Within HSE06+D3, tetragonal Ga4GeSb2Te (space group I-42m) (temperature: 300) is found to have a lattice thermal conductivity along the c axis at 300 K (BTE, HSE06) of 14.89 W/mK. triclinic CaAs2P (space group P-1) (temperature: 300) was studied in HSE06, where its lattice thermal conductivity along the c axis at 300 K (BTE, HSE06) equals 4.36 W/mK. Within HSE06, tetragonal Ga2CuAsSe2 (space group I-4m2) (temperature: 300) is found to have a lattice thermal conductivity along the c axis at 300 K (BTE, HSE06) of 6.21 W/mK. In2Ti2O7 (space group C2/m) (temperature: 300) was studied in HSE06, where its lattice thermal conductivity along the c axis at 300 K (BTE, HSE06) equals 6.56 W/mK. langasite-type Ba3Zn3TeO14P2 (temperature: 300) was studied in HSE06, where its lattice thermal conductivity along the c axis at 300 K (BTE, HSE06) equals 2.16 W/mK. When MgSiO3 (Pnma) is measured, the thermal conductivity is 5.1 W/(m K) (perovskite, polycrystal, 298 K, thermal diffusivity). bridgmanite (MgSiO3) (space group Pnma) (temperature: 300, grain: 1000) was studied in HSE06, where its lattice thermal conductivity along the c axis at 300 K (BTE, HSE06) equals 16.54 W/mK. Within HSE06, tetragonal GaBe2CuTe4 (space group I-42m) (temperature: 300) is found to have a lattice thermal conductivity along the c axis at 300 K (BTE, HSE06) of 16.90 W/mK. Within HSE06, monoclinic Ag2B2SeS3 (space group C2) (temperature: 300) is found to have a lattice thermal conductivity along the c axis at 300 K (BTE, HSE06) of 1.94 W/mK. Within HSE06, rhombohedral InAsO3 (space group R3m) (temperature: 300) is found to have a lattice thermal conductivity along the c axis at 300 K (BTE, HSE06) of 5.85 W/mK. Within HSE06, orthorhombic BeHg2Te3 (space group Cmc21) (temperature: 300) is found to have a lattice thermal conductivity along the c axis at 300 K (BTE, HSE06) of 1.53 W/mK. rhombohedral AlZnSbTe (space group R3m) (temperature: 300) was studied in HSE06+D3, where its lattice thermal conductivity along the c axis at 300 K (BTE, HSE06) equals 16.91 W/mK. Within HSE06, orthorhombic CdErCsTe3 (space group Cmcm) (temperature: 300) is found to have a lattice thermal conductivity along the c axis at 300 K (BTE, HSE06) of 0.61 W/mK. CuMg2InSe4 (space group I-42m) (temperature: 300) was studied in HSE06, where its lattice thermal conductivity along the c axis at 300 K (BTE, HSE06) equals 5.72 W/mK. CaNdYBeO5 (space group Pna21) (temperature: 300) was studied in HSE06, where its lattice thermal conductivity along the c axis at 300 K (BTE, HSE06) equals 3.91 W/mK. spinel SnInCuS4 (space group Imma) (temperature: 300) was studied in HSE06, where its lattice thermal conductivity along the c axis at 300 K (BTE, HSE06) equals 2.59 W/mK. Within HSE06, rhombohedral HgMgTe2 (space group R3m) (temperature: 300) is found to have a lattice thermal conductivity along the c axis at 300 K (BTE, HSE06) of 2.03 W/mK.